Task: estimate the DFT (r2SCAN) result for the ThRu3B2(10-10) surface [P6/mmm].
Answer: surface energy γ 2.31 J m⁻²

Task: estimate the r²SCAN+rVV10 result for the YAlF6(01-12) surface [R-3].
Answer: surface energy γ 0.97 J m⁻²

Q: What does DFT (r2SCAN) give for the molybdenum dinitride(0001) surface [R3m]?
A: The surface energy γ is 0.08 J m⁻².

Q: What does r²SCAN+rVV10 give for the Ba3Nb8O13(021) surface [Cmmm]?
A: The surface energy γ is 1.67 J m⁻².

Task: estimate the r²SCAN+rVV10 result for the LiBi3O6(10-11) surface [R3].
Answer: surface energy γ 0.59 J m⁻²

Task: estimate the DFT (r2SCAN) result for the (001) surface of BaRh2GeSi [I4mm] (another cut).
Answer: surface energy γ 0.94 J m⁻²

Q: What does DFT (r2SCAN) give for the (311) surface of CaAuSn [F-43m]?
A: The surface energy γ is 0.87 J m⁻².

Q: What does DFT (PBE) give for the (110) surface of Ni2Si [I4/mmm] (no spin)?
A: The surface energy γ is 1.32 J m⁻².

Task: estimate the r²SCAN+rVV10 result for the (011) surface of K3Au5In [Imma].
Answer: surface energy γ 0.67 J m⁻²

Q: What does DFT (r2SCAN) give for the thorium monoantimonide(110) surface [Pm-3m]?
A: The surface energy γ is 0.77 J m⁻².

Task: estimate the DFT (PBE) result for the (001) surface of Th2Zn [I4/mcm].
Answer: surface energy γ 1.18 J m⁻²

Task: estimate the r²SCAN+rVV10 result for the SnSiS4(001) surface [C2/m].
Answer: surface energy γ 0.14 J m⁻²

Q: What does DFT (PBE) give for the KTh2Si6(0001) surface [P6/mmm] (different surface termination)?
A: The surface energy γ is 0.49 J m⁻².

Task: estimate the r²SCAN+rVV10 result for the Cd2I3(01-12) surface [P-3m1].
Answer: surface energy γ 0.23 J m⁻²

Task: estimate the r²SCAN+rVV10 result for the (0001) surface of MgSiCl [P-3m1].
Answer: surface energy γ 0.09 J m⁻²

Q: What does DFT (r2SCAN) give for the (10-13) surface of SrLa2Cu6 [P6/mmm]?
A: The surface energy γ is 0.89 J m⁻².

Task: estimate the DFT (r2SCAN) result for the chalcopyrite copper gallium sulfide(111) surface [I-42d] (remark: may be polar).
Answer: surface energy γ 0.74 J m⁻²

Task: estimate the r²SCAN+rVV10 result for the LaPt3B(211) surface [Pm-3m] (remark: perhaps lowered by a distortion).
Answer: surface energy γ 1.00 J m⁻²

Task: estimate the DFT (r2SCAN) result for the B2 rhodium aluminide(211) surface.
Answer: surface energy γ 2.28 J m⁻²

Task: estimate the r²SCAN+rVV10 result for the (110) surface of CrTiO5 [Cmc21] (no spin).
Answer: surface energy γ 0.41 J m⁻²

Q: What does r²SCAN+rVV10 give for the KAlPH(0001) surface [P3m1] (different surface termination) (remark: may be polar)?
A: The surface energy γ is 1.33 J m⁻².

Task: estimate the DFT (r2SCAN) result for the Lu2AcCu3Si3(0001) surface [P-6m2] (different surface termination).
Answer: surface energy γ 1.52 J m⁻²

Task: estimate the DFT (r2SCAN) result for the BaHo3Ir3(001) surface [P4/nmm].
Answer: surface energy γ 0.31 J m⁻²

Task: estimate the r²SCAN+rVV10 result for the (01-18) surface of KLa3P2Te2 [R-3m].
Answer: surface energy γ 0.56 J m⁻²